Calculated properties

According to RPBE//rev-vdW-DF2, the reaction Ni(tmeda)Cl* + Al(CH3)3Cl* → Ni(tmeda)(CH3)Cl* + Al(CH3)2Cl* on Al-terminated NiAl(100) (tmeda: tetramethylethylenediamine) (remark: a bond is so stretched that an adsorbate may be little more than its pieces; close to its periodic image, so may depend on the cell's size; the barrier may be far too high, as the path may not begin at the reactant's lowest pose; only an estimate, as no saddle converged) has a reaction barrier referenced to the separately adsorbed reactants of 1.06 eV.